First-principles data

[r2SCAN meta-GGA] Cs2 F4 O2 Re1 (C2/m, no. 12): CBM effective mass = 24.00 m₀